Calculated properties

berndtite (stannic sulfide) (space group P-3m1), nitrogen substitutional on sulfur, +1.6% biaxial strain in the (0001) plane, 1/18 doping; PBE+D3(BJ); net spin moment of the cell: 1 μB; largest spin moment on one atom: 0.624 μB
In<sub>4</sub>TeS<sub>3</sub>, atomically thin sheet; DFT (PBEsol) (remark: doubtful); electron affinity: 3.9 eV